First-principles data

crystal  space group  system  theory  remark  result
TaNbAsP  Imm2  (100) face, 6.7 Å slab  DFT (PBE)  -  average DOS within approximately ±0.2 eV of the Fermi level 0.506 states/eV per atom
Mg2CdZnO4  Pm  biaxially strained by +0.8% in the ordered crystal's own (001) plane  DFT (PBEsol)  -  calculated largest gap near E_F 1.168 eV; calculated HOMO-LUMO gap 1.168 eV
ScAuGe  P63mc  neutral Au_Sc, calculated in a cell of 36 atoms  rSCAN  -  average DOS within approximately ±0.4 eV of the Fermi level 0.214 states/eV per atom
AgAl  P-3m1  (10-10) surface, 7.7 Å film  r2SCAN meta-GGA  doubtful: it includes the strain energy of another functional's geometry  surface energy per unit area 0.7 J m-2
Nb2WMo2  R-3m  (0001) face, 13.8 Å slab  DFT (PBE)  -  average DOS within approximately ±0.2 eV of the Fermi level 0.777 states/eV per atom
CoPdSi2  P21  -  DFT (PBEsol)  -  minimum nearest-neighbour distance 2.342 Å
PbBrI  R3m  2D sheet, 2 layers thick  HSE06@PBE  doubtful  EA 3.6 eV
NaGa4  I4/mmm  -  r2SCAN meta-GGA  -  average DOS within approximately ±0.2 eV of the Fermi level 0.181 states/eV per atom